DFT results

Compound & Symmetry & Functional & Remark & Highest Γ-point phonon frequency [cm-1] \\
\hline
BiInGa₂O₆ & R3 & SevenNet-l3i5 (machine-learned potential) & without LO-TO splitting & 593 \\
ordered Sc₀.₅In₀.₅N & C2/m & SevenNet-l3i5+D3(BJ) (machine-learned potential) & without LO-TO splitting & 577 \\
Cu₆GaAlF₁₂ & R-3m & PET-MAD-S 1.6 (machine-learned potential) & without LO-TO splitting & 606 \\
TaVN₂ & P-6 & PET-OMAD-S (machine-learned potential) & without LO-TO splitting & 717 \\